According to r2SCAN+rVV10, MoCl5 adsorbed on a full inhibitor layer of acetic acid (bound by AcOH + OH* → C2H3O2* + H2O; 5.7 per nm²) on wurtzite-type CoO(0001) surface with a bridging OH coverage of 5.7 nm⁻² (model of the native oxide of Co) (supercell area of 1.40 nm²) (remark: its electronic state is in doubt; the adsorbed precursor is ionized, so this holds only at about one per cell) has a minimum Cl(molecule)–H(inhibitor) distance of 2.75 angstrom, a vertical distance of the precursor's Mo above the undisturbed layer's highest heavy atom of 2.6 angstrom and a net Bader charge of the adsorbed molecule of -0.48 e.
At the HSE06 on r2SCAN geometries level, an H atom (neighbours Ga at 1.57 Å (which has 4 O); nearest O at 2.27 and 2.41 Å) at interstitial H (charge -1; as H on metal; nearest metals Ga at 1.6 Å, Ga at 2.3 Å, Ga at 2.6 Å, Ga at 2.7 Å and Ga at 3.1 Å) in amorphous Ga₂O₃ (remark: such values missed their lab check, which had only other elements; a learned potential made the glass; usually not the lowest form at this charge; includes a lasting rearrangement of the glass) shows a nuclear quadrupole coupling constant C_Q of ²H of 0.072 MHz and an EFG asymmetry parameter η of 0.18.
According to rev-vdW-DF2, the band of the antisymmetric deformation of CH3 bonded to N (4 modes per cell) at the reacting site after the step O-H* + SiMe2(NMe2)2 → O-SiMe2(NMe2)* + HNMe2 on α-cristobalite SiO2(101) with 4.9 single silanols per nm² (1.6 nm² cell) (remark: not checked against measurements; the product may have lower forms) has an integrated IR absorption intensity per cell, polarised along the surface normal of 9.1 km/mol.
According to ωB97X-D3(BJ), gaseous Zr(NH2)3⁺ (singlet, cation of: triamidozirconium) has a zero-point vibrational energy (ZPVE) of 2.057 eV.